DFT results

At the r2SCAN ΔSCF level, an In atom (neighbours O at 2.06, 2.13, 2.20, 2.26, 2.30 and 2.32 Å; nearest metal Ga at 3.06 Å) in low-density a-InGaZnO4 (ρ = 5.24 g/cm³) (quenched structure 3, no defects) (remark: not checked against measurements; a learned potential made the glass) shows an In 3d XPS binding energy shift vs. the mean over In atoms in the defect-free film of -0.52 eV.

According to r2SCAN ΔSCF, the Ti(In) defect in c-In2O3 (charge +1, on the In site with 6 O at 2.13 to 2.23 Å, atom: In with 6 O at 2.16 to 2.28 Å, 3.4 Å from the defect) (remark: such values missed their lab check, which had only other elements) has a ΔEB(In 3d) relative to the same site in the perfect lattice of 0.40 eV, an In 3d XPS chemical shift vs. the mean of all indium sites in the defect-free crystal of 0.36 eV, an initial-state In 3d binding-energy shift with respect to the corresponding site in the pristine crystal of 0.42 eV and a final-state relaxation contribution to the In 3d BE shift from the perfect-lattice value at the same site of -0.02 eV.